Simulation summary

1. 20-micron 4H-AlN layer with 2E15/cm³ doping: PBEsol energy above the binaries 12.0 meV per atom